DFT results

Crystal	Symmetry	Theory	Result
Ba3GaSbO7	No. 107	HSE06 with spin-orbit coupling	valley splitting of the valence edge in HSE06 0.000 meV
tetragonal TlS	I4/mcm	HSE06 with spin-orbit coupling	valley splitting of the valence edge in HSE06 0.000 meV; share of Rashba's pattern in the conduction edge's spins in HSE06 0.00 %; share of Rashba's pattern in the valence edge's spins in HSE06 0.00 %
H3O2	No. 15	HSE06 with spin-orbit coupling	valley splitting of the valence edge in HSE06 0.000 meV; share of Rashba's pattern in the conduction edge's spins in HSE06 0.00 %; share of Rashba's pattern in the valence edge's spins in HSE06 0.00 %